When CeBr$_3$ (cerium(III) bromide) [#63] is calculated with HSE06+D3(BJ), the net magnetic moment μ is 0.2 Bohr magnetons per atom. We ran HSE on Zr$_3$Ru$_2$Pt [#123] (+3% biaxial strain in the (001) plane) and found that its density of states within about 0.2 eV of the Fermi energy is 0.514 states/eV per atom. We ran HSE on Sc6In2N [Fm-3m] (+3% biaxial strain in the (111) plane) and found that its calculated VBM–CBM gap is 0.0 eV. When Bi3GaS3Te3 [Pm] (+2.4% biaxial strain in the (001) plane) is calculated with r²SCAN+rVV10, the a-axis lattice constant is 7.302 Å, the b is 4.217 Å, the cell length c is 10.37 Å, the crystal density is 6.431 g/cm^3, the average nearest-neighbor distance is 2.685 Å and the shortest Te nearest-neighbour distance is 2.709 Å.